Calculated properties

Task: estimate the vdW-DF2 result for monoclinic Si<sub>8</sub>P<sub>7</sub>N [Cm].
Answer: formation energy -0.08 eV per atom

Q: What does DFT-LDA give for a substitutional copper impurity at the zinc site in cubic Ti<sub>3</sub>Zn<sub>2</sub>O [P4<sub>1</sub>32] (1-in-8 replacement)?
A: The density of states within about 0.4 eV of the Fermi level is 0.859 states/eV per atom.

Q: What does MACE-MPA-0 (machine-learned potential) give for the (11-20) surface of Hf2TaC2N [P3m1] (8.0 Å film)?
A: The surface energy is 2.82 J/m².

Task: estimate the DFT (PBEsol) result for a (001) surface slab of Nb<sub>2</sub>Cu (t ≈ 9 Å, outermost Nb atoms replaced with V).
Answer: computed band gap 0.00 eV

Q: What does PET-MAD-S 1.6+D3(BJ) (machine-learned potential) give for a sheet of In3Ga3S2Te4 [Cm] (1 layer)?
A: The formation energy is -0.44 eV per atom.

Task: estimate the r2SCAN meta-GGA result for a substitutional bismuth impurity at the tungsten site in monoclinic ZnWO<sub>4</sub> (1-in-8 replacement).
Answer: lattice constant a 4.689 Å, lattice constant b 5.742 Å, lattice constant c 4.945 Å, mean distance from the doped site to its 6 nearest neighbours 2.106 Å and change in volume per atom 1.278 %

Q: What does LDA (VWN) give for a (001) slab of orthorhombic Co<sub>4</sub>Ni [Immm] (film thickness 18.3 Å) (remark: doubtful: it includes the strain energy of another functional's geometry)?
A: The surface energy is 3.23 J/m².

Task: estimate the PET-OMat-S (machine-learned potential) result for Ni3AgAl2 [P4/mmm].
Answer: bulk modulus 143 GPa

Q: What does vdW-DF-cx give for a (101) surface slab of PtTe (thickness t ≈ 14 Å)?
A: The work function is 4.85 eV.

Task: estimate the SCAN result for a (10-10) slab of trigonal Ba<sub>2</sub>SrS<sub>3</sub> [P-3m1] (film thickness 3.8 Å) (remark: doubtful: it includes the strain energy of another functional's geometry).
Answer: surface energy 0.81 J/m²

Task: estimate the r2SCAN meta-GGA result for the (010) surface of Ti3Ir2CuGaAl2 [Amm2] (6.2 Å film).
Answer: density of states within about 0.2 eV of the Fermi level 0.721 states/eV per atom

Task: estimate the HSE06 hybrid DFT result for the (001) surface of BiF2Cl [Cmcm] (3.6 Å film).
Answer: ionization potential 8.95 eV

Task: estimate the DFT (PBEsol) result for rhombohedral KRhF<sub>6</sub> [R-3m].
Answer: density of states within about 0.2 eV of the Fermi level 0.843 states/eV per atom, spin polarisation near the Fermi level -99.99 % and largest spin moment on one atom 0.922 μB

Task: estimate the rVV10 result for a neutral Nb vacancy in PdNb2S6 [C2/m] (27-atom cell, from the pure elements).
Answer: formation energy 6.06 eV

Task: estimate the r2SCAN+rVV10 result for a substitutional selenium impurity at the molybdenum site in MoO<sub>3</sub>-II (doped with 25% selenium).
Answer: lattice constant a 4.078 Å, lattice constant b 3.454 Å, lattice constant c 7.486 Å, mean distance from the doped site to its 4 nearest neighbours 1.666 Å and change in volume per atom 3.696 %

Task: estimate the r2SCAN meta-GGA result for the (11-20) surface of Mg4Pt2GaGe [P-6m2] (10.9 Å film) (remark: doubtful).
Answer: density of states within about 0.2 eV of the Fermi level 0.364 states/eV per atom

Task: estimate the r2SCAN+rVV10 result for a neutral potassium-site vacancy in rhombohedral KTlCl<sub>2</sub> [R-3m] (28-atom supercell, referenced to the pure elements).
Answer: formation energy 4.99 eV

Task: estimate the r2SCAN meta-GGA result for a substitutional bismuth impurity at the technetium site in monoclinic SrTcO<sub>3</sub> [C2/m] (1-in-6 replacement) (remark: doubtful: two programs disagree under PBEsol).
Answer: computed gap between filled and empty levels 0.643 eV

Q: What does DFT (PBEsol) give for a (001) slab of tetragonal Zr<sub>8</sub>Bi [I4/mmm] (film thickness 6.3 Å)?
A: The density of states within about 0.2 eV of the Fermi level is 1.359 states/eV per atom.

Task: estimate the r2SCAN meta-GGA result for orthorhombic ordered Ga<sub>0.4</sub>Al<sub>0.6</sub>P<sub>0.8</sub>As<sub>0.2</sub> [Imm2].
Answer: hole mass (harmonic mean over directions) 0.290 m_e

Task: estimate the r2SCAN meta-GGA result for orthorhombic Sr<sub>2</sub>Al<sub>2</sub>O<sub>5</sub> [Ima2].
Answer: computed band gap 3.50 eV

Q: What does DFT (PBEsol) give for monoclinic Co<sub>4</sub>Al<sub>5</sub>Si [C2/m]?
A: The density of states within about 0.2 eV of the Fermi level is 0.570 states/eV per atom, the shear modulus (Hill average) is 85.68 GPa, the Young's modulus (Hill average) is 217.9 GPa, the Poisson's ratio (Hill average) is 0.271, the longitudinal speed of sound in a polycrystal is 7.312 km/s and the transverse speed of sound in a polycrystal is 4.096 km/s.

Q: What does r2SCAN meta-GGA give for a (100) slab of tetragonal LaPdAuGe<sub>2</sub> [P4/nmm] (film thickness 6.6 Å)?
A: The computed band gap is 0.00 eV.

Task: estimate the DFT (PBEsol) result for a neutral C vacancy (site 3 of 3) in HfNb5C3N3 [P3m1] (48-atom cell, from the pure elements).
Answer: formation energy 1.06 eV

Q: What does r2SCAN meta-GGA give for a (110) slab of orthorhombic RbAlS<sub>2</sub> [Ama2] (film thickness 5.2 Å)?
A: The ionization potential is 5.31 eV.

Task: estimate the r2SCAN meta-GGA result for a (110) slab of tetragonal VRhNiZn [P4mm] (film thickness 5.7 Å).
Answer: density of states within about 0.2 eV of the Fermi level 0.822 states/eV per atom

Q: What does r2SCAN meta-GGA give for rhombohedral PtNi<sub>2</sub>Si<sub>3</sub> [R3m]?
A: The formation energy is -0.39 eV per atom.

Q: What does DFT (PBEsol) give for hexagonal HfIr<sub>6</sub>Si<sub>4</sub> [P-6m2]?
A: The density of states within about 0.4 eV of the Fermi level is 0.379 states/eV per atom.

Q: What does DFT (PBEsol) give for a (110) slab of tetragonal Pt<sub>3</sub>Zn<sub>2</sub> [P4/mmm] (film thickness 4.0 Å)?
A: The density of states within about 0.2 eV of the Fermi level is 0.602 states/eV per atom.

Task: estimate the HSE06 hybrid DFT result for a (010) slab of monoclinic ordered Mg<sub>0.4</sub>Cd<sub>0.6</sub>Se<sub>0.4</sub>Te<sub>0.6</sub> [Cm] (film thickness 8.9 Å).
Answer: computed smallest direct gap 2.648 eV

Task: estimate the SevenNet-l3i5 (machine-learned potential) result for Mg substituting for Zn in LaZnIn [P63mc] (1 in 8).
Answer: substitution energy 0.32 eV

Q: What does DFT (PBEsol) give for a substitutional platinum impurity at the chromium site in monoclinic KCrO<sub>2</sub> [C2/m] (1-in-8 replacement) (remark: doubtful: the run may have ended in a false, metastable or unconverged electronic or spin state)?
A: The net spin moment of the cell is 2.001 μB.